DFT results

PdNiGeSi [No. 6]; DFT (r2SCAN); shortest Pd–neighbor distance in the first coordination shell 2.382 angstrom; longest Pd–neighbour distance in the first coordination sphere 2.958 angstrom
NiAgAl2 [R3m]; EAM (force field) (remark: doubtful: it relaxed to a cell whose proportions differ from the given one's by over 8%); Voigt–Reuss–Hill shear modulus 36.17 GPa; VRH-averaged elastic modulus E 97.51 GPa; elastic constant C11 168.0 GPa; elastic constant C12 86.83 GPa; elastic constant C13 74.76 GPa; elastic constant C33 155.9 GPa
YSc₄InN₆ [No. 12], +1.6% equibiaxial strain in (001); DFT (PBEsol); harmonic mean of the directional hole effective masses 0.470 m_e; strain energy 7.894 meV/atom; direction-averaged in-plane stress σip (positive for tension) 6.648 GPa
InB₂N₂P [No. 8]; DFT (r2SCAN) (remark: doubtful); electron band mass 0.80 m_e
WMoN₂ [No. 156]; DFT (PBE); mass density 10.76 g cm⁻³; average nearest-neighbor distance 1.993 angstrom; cell parameter a 2.946 angstrom; c-axis lattice parameter 6.323 angstrom; avg. NN distance at the W site (4 neighbors) 2.055 angstrom
vulcanite copper monotelluride; DFT-LDA (remark: doubtful: it includes the strain energy of another functional's geometry); E_f -0.01 eV/atom [measured: formation enthalpy = -6 kcal/mol (298 K)]
rock-salt iron(II) oxide, -1% equibiaxial strain in (001); DFT (PBEsol) (remark: doubtful); DOS near EF (about ±0.2 eV) 0.668 states/eV per atom
TiTaAl₂ [No. 12]; DFT (r2SCAN); cell volume per atom 16.2 Å^3/atom